First-principles data

Fe2CoPt2MnNi2 in C2/m by r2SCAN meta-GGA (remark: doubtful: it includes the strain energy of another functional's geometry) → energy of mixing ΔE_mix (reference states: Fe2CoPt2Ni3 and Fe2CoPt2Mn3, both in space group C2/m) -44.28 meV per atom